PBE0-D3(BJ) predicts that the gas-phase reaction Ir(iPr-amd)(CO)2 + NH3 → Ir(NH2)(CO)2 + HiPr-amd (iPr-amd: N,N'-diisopropylacetamidinato) (remark: not checked against measurements; the saddle lies below the separated products; the barrier from the reactants' complex may be much higher) has a ΔH‡ (298 K), one step, relative to separated reactants of 1.0 kJ/mol and an entropy of activation at 298 K and 1 bar (elementary step, from separated reactants) of -178 J/(mol K). ωB97M-V//ωB97X-D3(BJ) gives the gas-phase reaction Si(OCH3)3(CH2CH2CH3) + Si(OH)(OSiH3)3 → Si(OCH3)2(CH2CH2CH3)(OSi(OSiH3)3) + CH3OH (second reactant: a molecular model of a lone silanol; surface modeled: silica) (remark: not checked against measurements) an activation enthalpy at 298 K relative to the separated reactants on the singlet surface of 48.9 kJ/mol. PBE0-D3(BJ) gives the gas-phase reaction Si(NHiPr)(OMe)3 → Si(NH2)(OMe)3 + propene (remark: not checked against measurements) a ΔH‡_298K for a single step of 292.7 kJ/mol and a molar entropy of activation for one step at 298 K and 1 bar of -10 J/(mol K). PBE0-D3(BJ)//ωB97X-D3(BJ) gives the reaction of MoF6 with Si2H6 to form Mo(SiH3)F5 and SiH3F in the gas phase (remark: not checked against measurements) an activation enthalpy at 298 K relative to the separated reactants on the singlet surface of 160.0 kJ/mol.